First-principles data

r²SCAN+rVV10 run on (-111) face of monoclinic-phase HfO2 hydroxylated to 2.3 terminal and 2.3 bridging OH nm⁻² with 2.3 coadsorbed H2O nm⁻², Br atom (bonded to Hf of the surface; accepting 2 H bonds from O) of reacted HBr (split into Br (on Hf) and H (on O)), areal coverage of 0.76 per square nanometer (remark: other products may be lower) finished: bond length between adsorbate Br and surface Hf = 2.79 angstrom, minimum H···A hydrogen-bond distance with this atom as acceptor A and O as donor = 2.45 angstrom, vertical offset Δz from the highest non-H atom of the pre-adsorption surface = 0.8 angstrom